With hybrid DFT (HSE06), we obtain for monoclinic In3 S5 Sc2 Te1 Y1 (Cm) (remark: doubtful: the cell and its end members may not have kept one structure) a mixing energy relative to YSc2In3Te6 and YSc2In3S6 in the C2/m structure of -17.42 meV per atom.